Simulation summary

Q: What does DFT-PBEsol give for Pb2CdH6 [I4/mmm] (remark: doubtful)?
A: The unit-cell parameter c is 12.23 Å and the average distance from the Cd site to its 2 nearest neighbors is 1.857 Å.